substrate-free HfO2 film with a thickness of 8 cation layers, cut parallel to the (101) plane of the polar Pca21 crystal, spontaneous polarization along c, positive termination takes up 1 OH⁻ and negative termination 1 H⁺, both per 36 Å² / one-shot HSE06 on r²SCAN+rVV10 orbitals and geometries (remark: not checked against measurements; the bare film is only metastable) / H2O adsorption energy per pair of charges placed on the faces, relative to the clean slab (negative if exothermic): -3.087 eV